{"compound": "short-circuited metal-insulator-metal stack (metal: Pt(111), insulator: wurtzite Al₀.₆₇Sc₀.₃₃N(0001))", "system": "8 cation planes thick, ordered alloy with zigzag chains of the rarer cation, fcc Pt strained to fit the film, abrupt single-domain model, polarized from bottom to top, with one N vacancy in the outermost layer at the bottom interface, one per 55 Å², neutral cell, planes counted from the interface that the polarization points away from", "method": "r2SCAN+rVV10", "remark": "not checked against measurements", "out-of-plane polar cation–anion displacement in cation layer 1 [Å]": 0.36, "out-of-plane polar cation–anion displacement in cation layer 2 [Å]": 0.51, "out-of-plane polar cation–anion displacement in cation layer 3 [Å]": 0.52, "out-of-plane polar cation–anion displacement in cation layer 4 [Å]": 0.52, "out-of-plane polar cation–anion displacement in cation layer 5 [Å]": 0.52, "out-of-plane polar cation–anion displacement in cation layer 6 [Å]": 0.51}